polar orthorhombic (Pca21) Hf<sub>0.5</sub>Zr<sub>0.5</sub>O<sub>2</sub> with Sn on 6.25% of the cation sites ((001) epitaxial film, +2% biaxial strain, alloy modeled by one Hf<sub>15</sub>Zr<sub>15</sub>Sn<sub>2</sub>O<sub>64</sub> SQS) was studied in r2SCAN+rVV10, where its mean Bader charge of Sn equals 2.58 e, its mean Bader charge of Hf equals 2.73 e, its mean Bader charge of Zr equals 2.70 e and its mean Bader charge of O equals -1.35 e.

Within r2SCAN+rVV10, polar orthorhombic (Pca21) HfO<sub>2</sub> with Sn on 6.25% of the cation sites ((001) epitaxial film, -2% biaxial strain, alloy modeled by one Hf<sub>30</sub>Sn<sub>2</sub>O<sub>64</sub> SQS) is found to have a mean Bader charge of Sn of 2.62 e, a mean Bader charge of Hf of 2.73 e and a mean Bader charge of O of -1.36 e.